DFT results

Y2AlGa3N6 in P1 | r2SCAN+rVV10 (remark: doubtful: it includes the strain energy of another functional's geometry) | YAl2N3–YGa2N3 mixing energy (Cmc21 endmembers as reference) 0.969 meV/atom